| compound | space group | system | method | remark | result |
|---|---|---|---|---|---|
| TaNiGe | Pnma, #62 | - | r2SCAN+rVV10 | - | electronic density of states near the Fermi level (within about 0.4 eV) 0.518 states/eV per atom |
| Pd$_7$CuP$_2$ | I4/mmm, #139 | (100) slab, 7.8-Å-thick slab | r²SCAN | - | electronic density of states near the Fermi level (within about 0.2 eV) 0.496 states/eV per atom |
| strontium hafnate | Cmcm, #63 | - | PBEsol | doubtful: two programs disagree under PBEsol | volume 20.7 Å3/atom |
| Y$_2$Pt$_2$Pd$_4$B | I4/mmm, #139 | Ti$_\text{Y}$, 12.5% Ti-doped | HISS | - | electronic density of states near the Fermi level (within about 0.4 eV) 0.317 states/eV per atom |